With r2SCAN meta-GGA, we obtain for weberite-type La3TaO7 (space group Cmcm) an elongation of the equilibrium crystal shape of 1.11, an ECS flatness of 1.05, a percentage of total facet area from the dominant form in the equilibrium morphology of 50 %, a weighted surface energy of the Wulff shape of 0.97 J/m2, a formation energy E_f of 5 nm NPs of -3.523 eV atom⁻¹ and a degree of sphericity of the equilibrium crystal habit of 0.88. Calculations on HoMoB4 (space group Pbam) with r2SCAN+rVV10 yield an elongation of the equilibrium crystal shape of 1.031, an ECS flatness of 1.03, a percentage of total facet area from the dominant form in the equilibrium morphology of 34 %, a weighted surface energy of the Wulff shape of 2.93 J/m2, a formation energy E_f of 5 nm NPs of -0.472 eV atom⁻¹ and a degree of sphericity of the equilibrium crystal habit of 0.94. Calculations on AgZn2BO4 (space group I-42m) with r2SCAN meta-GGA yield an elongation of the equilibrium crystal shape of 1, an ECS flatness of 1.11, a percentage of total facet area from the dominant form in the equilibrium morphology of 42 %, a weighted surface energy of the Wulff shape of 0.925 J/m2, a formation energy E_f of 5 nm NPs of -1.549 eV atom⁻¹ and a degree of sphericity of the equilibrium crystal habit of 0.92. With r2SCAN meta-GGA, we obtain for Nb2MoB2 (space group P4/mbm) an elongation of the equilibrium crystal shape of 1, an ECS flatness of 1.02, a percentage of total facet area from the dominant form in the equilibrium morphology of 39 %, a weighted surface energy of the Wulff shape of 3.31 J/m2, a formation energy E_f of 5 nm NPs of -0.403 eV atom⁻¹ and a degree of sphericity of the equilibrium crystal habit of 0.96. With r2SCAN meta-GGA, we obtain for CaSb2H2F14 (space group P2_1/c) (remark: with most of the surface rearranged) an elongation of the equilibrium crystal shape of 1.57, an ECS flatness of 1.03, a weighted surface energy of the Wulff shape of 0.18 J/m2, a formation energy E_f of 5 nm NPs of -2.595 eV atom⁻¹ and a degree of sphericity of the equilibrium crystal habit of 0.86. Calculations on Mg2Ag6Ga (space group P42/mnm) with r2SCAN+rVV10 yield an elongation of the equilibrium crystal shape of 1.03, an ECS flatness of 1, a percentage of total facet area from the dominant form in the equilibrium morphology of 50 %, a weighted surface energy of the Wulff shape of 1.18 J/m2, a formation energy E_f of 5 nm NPs of 0.047 eV atom⁻¹ and a degree of sphericity of the equilibrium crystal habit of 0.95. Calculations on Ni6InTe2 (space group I4mm) with r2SCAN+rVV10 yield an elongation of the equilibrium crystal shape of 1, an ECS flatness of 2.43, a percentage of total facet area from the dominant form in the equilibrium morphology of 51 %, a weighted surface energy of the Wulff shape of 1.00 J/m2 and a formation energy E_f of 5 nm NPs of 0.014 eV atom⁻¹. With r2SCAN meta-GGA, we obtain for VW4Mo4 (space group Fmmm) an elongation of the equilibrium crystal shape of 1.02, an ECS flatness of 1.03, a weighted surface energy of the Wulff shape of 3.373 J/m2, a formation energy E_f of 5 nm NPs of 0.356 eV atom⁻¹ and a degree of sphericity of the equilibrium crystal habit of 0.96. With r2SCAN meta-GGA, we obtain for ScIr2O6 (space group P2_1/m) an elongation of the equilibrium crystal shape of 1.1, an ECS flatness of 1.34, a percentage of total facet area from the dominant form in the equilibrium morphology of 26 %, a weighted surface energy of the Wulff shape of 1.38 J/m2, a formation energy E_f of 5 nm NPs of -1.497 eV atom⁻¹ and a degree of sphericity of the equilibrium crystal habit of 0.92. Calculations on rock-salt TaC (space group Fm-3m) with r2SCAN meta-GGA yield an elongation of the equilibrium crystal shape of 1, an ECS flatness of 1, a percentage of total facet area from the dominant form in the equilibrium morphology of 100 %, a weighted surface energy of the Wulff shape of 1.68 J/m2 and a formation energy E_f of 5 nm NPs of -0.514 eV atom⁻¹. When TaC (phase not stated) is measured, the mean surface energy is 1.29 J/m² (1373 K). Calculations on Zr2SiSb3 (space group P-4m2) with r2SCAN meta-GGA yield an elongation of the equilibrium crystal shape of 1, an ECS flatness of 1.26, a percentage of total facet area from the dominant form in the equilibrium morphology of 32 %, a weighted surface energy of the Wulff shape of 1.01 J/m2, a formation energy E_f of 5 nm NPs of -0.453 eV atom⁻¹ and a degree of sphericity of the equilibrium crystal habit of 0.94. Calculations on La2CuTe4 (space group P2_1) with r2SCAN+rVV10 (remark: with most of the surface rearranged) yield an elongation of the equilibrium crystal shape of 1.05, an ECS flatness of 1.27, a percentage of total facet area from the dominant form in the equilibrium morphology of 20 %, a weighted surface energy of the Wulff shape of 0.61 J/m2, a formation energy E_f of 5 nm NPs of -1.221 eV atom⁻¹ and a degree of sphericity of the equilibrium crystal habit of 0.94. With r2SCAN+rVV10, we obtain for SrAu3In3 (space group Pmmn) an elongation of the equilibrium crystal shape of 1, an ECS flatness of 1.03, a percentage of total facet area from the dominant form in the equilibrium morphology of 39 %, a weighted surface energy of the Wulff shape of 0.936 J/m2, a formation energy E_f of 5 nm NPs of -0.380 eV atom⁻¹ and a degree of sphericity of the equilibrium crystal habit of 0.95. With r2SCAN+rVV10, we obtain for Tl2SiSe3 (space group P-1) an elongation of the equilibrium crystal shape of 1.3, an ECS flatness of 1.59, a percentage of total facet area from the dominant form in the equilibrium morphology of 25 %, a weighted surface energy of the Wulff shape of 0.24 J/m2, a formation energy E_f of 5 nm NPs of -0.486 eV atom⁻¹ and a degree of sphericity of the equilibrium crystal habit of 0.823. Calculations on Ca3ZnO (space group Pm-3m) with r2SCAN+rVV10 yield an elongation of the equilibrium crystal shape of 1, an ECS flatness of 1, a percentage of total facet area from the dominant form in the equilibrium morphology of 47 %, a weighted surface energy of the Wulff shape of 0.80 J/m2, a formation energy E_f of 5 nm NPs of -1.216 eV atom⁻¹ and a degree of sphericity of the equilibrium crystal habit of 0.94. Calculations on Ca4In2O (space group I4_1/amd) with r2SCAN+rVV10 yield an elongation of the equilibrium crystal shape of 1.02, an ECS flatness of 1, a percentage of total facet area from the dominant form in the equilibrium morphology of 30 %, a weighted surface energy of the Wulff shape of 0.87 J/m2, a formation energy E_f of 5 nm NPs of -1.134 eV atom⁻¹ and a degree of sphericity of the equilibrium crystal habit of 0.96.